Simulation summary

Q: What does harmonic transition-state theory on optB88-vdW//rev-vdW-DF2 give for the elementary step Zr(CH<sub>3</sub>)Cl<sub>3</sub>* → ZrCl<sub>3</sub>* + CH<sub>3</sub>* on the Al-terminated D0₂₃-ZrAl<sub>3</sub>(110) slab (remark: the same calculation in rev-vdW-DF2 missed its lab check on barriers; the saddle has no imaginary mode on a rigid slab)?
A: The 200 °C forward rate constant, log10(k/s⁻¹) is 7.0, the 300 °C forward rate constant, log10(k/s⁻¹) is 8.3, the 400 °C forward rate constant, log10(k/s⁻¹) is 9.2 and the log10 of the reverse reaction rate per site in s⁻¹ at unit coverages and 300 °C is 10.8.